Q: What does r2SCAN+rVV10 give for C14H8I2N4 in P2_1/c?
A: The zz component of the I electric-field-gradient tensor in its principal axis system is 136 ×10²¹ V/m², the asymmetry parameter of the electric field gradient at I is 0.03, the magnitude of CQ(I) is 2261 MHz and the highest NQR transition frequency for I is 678 MHz.